Rb3CsTe2 [P-4m2, #115] by WC -> lowest zone-center optical phonon frequency (negative if imaginary) 43.01 1/cm
CdAuCs2I [P4/nmm, #129], at 4 GPa by r²SCAN -> lowest zone-center optical phonon frequency (negative if imaginary) 11.59 1/cm